Compound, Symmetry, Functional, Unit-cell edge length a [angstrom], Unit-cell edge length b [angstrom], Lattice parameter c [angstrom]
La6CuSe5, C2/m, DFT-r2SCAN, 7.492, 12.96, 7.483